Calculated properties

r2SCAN with HSE06 band edges gives Ba2Ge in Pnma an n-type pinning energy below the conduction band minimum of -0.74 eV. r2SCAN with HSE06 band edges predicts that FK5O13Si4Y2 in P2_1/m (remark: only lower bounds) has an n-type pinning energy below the conduction band minimum of 1.72 eV. r2SCAN with HSE06 band edges predicts that (H3O)LiSO4 in Pna21 (remark: only lower bounds) has an n-type pinning energy below the conduction band minimum of 4.12 eV. r2SCAN+rVV10 with HSE06 band edges gives BaTeS3 in Pnma an n-type pinning energy below the conduction band minimum of 0.44 eV.